Calculated properties

Calculations on an adlayer of AlF on Al/Rh-terminated RhAl(110) (1.01 nm² cell) with rev-vdW-DF2 (remark: not checked against measurements; the surface itself rearranges) yield a mean adsorption energy per adsorbate (negative if bound) (8.9 per nm²) of -2.78 eV.